Computed values

When Ca$_2$CuAu [P2$_1$/m, #11] is calculated with DFT (r2SCAN), the mean Bader atomic volume of calcium is 15.5 Å³, the mean Bader atomic volume of copper is 29.2 Å³ and the mean Bader atomic volume of gold is 37.7 Å³.
When Y2Ti4Si3N3 [C2/c] is calculated with DFT (r2SCAN), the mean Bader atomic volume of yttrium is 14.2 Å³, the mean Bader atomic volume of titanium is 9.5 Å³, the mean Bader atomic volume of silicon is 21.1 Å³ and the mean Bader atomic volume of nitrogen is 12.2 Å³.